Calculated properties

Compound	Space group	Case	Theory	Remark	Isotropic ⁴⁵Sc hyperfine coupling constant A_iso [MHz]	(A∥ − a_iso)/2 for the ⁴⁵Sc nucleus [MHz]
corundum (Al₂O₃)	-	Sc incorporated on the Al sublattice, charge -1, spin 1/2, about C1 symmetry, nucleus: Sc with 6 O at 2.04 to 2.19 Å, part of the defect and with the most spin	DD-PBE0 on HSE06 geometries	transition-metal guests' couplings missed their lab check; the orbital term is left out, and may be large	-73.8	40.3
HfZrO4	Pc	Sc on Hf's site next to Sr on Hf's site, polar orthorhombic phase, Hf and Zr in alternate (001) planes, charge 0, spin 1/2, about C1 symmetry, nucleus: Sc with 7 O at 2.02 to 2.27 Å, part of the defect, 3.75 Å from the atom with the most spin	DD-PBE0 on HSE06 geometries	transition-metal guests' couplings missed their lab check; a lower, rearranged state exists	-0.03	0.26